Simulation summary

Compound	Symmetry	Theory	Incompressibility [GPa]	measured
tetragonal tungstic oxide	No. 129	r²SCAN+U+rVV10	180	WO3 (P21/c): bulk modulus = 27 GPa
K2MoF5	Pnma	r²SCAN+U	28	-
SrMg2Cd9	No. 141	DFT (PBEsol)	52	-
La8Ir24Al15Si	No. 35	DFT (PBEsol)	178	-
TbNiGe2	Cmcm	DFT (PBEsol)	113	-
Ti4Ni4Ge7	No. 139	DFT (r2SCAN)	160	-
PrScSi	I4/mmm	r²SCAN+rVV10	72	-
BaMg3Ga2	C2/m	DFT (r2SCAN)	39	-
CsPr2Ag3Te5	No. 63	r²SCAN+rVV10	36	-
SmBiOS2	No. 129	r²SCAN+rVV10	71	-
Sc2RhSn6	No. 65	DFT (r2SCAN)	74	-
LaIr2P	P6222	DFT (r2SCAN)	182	-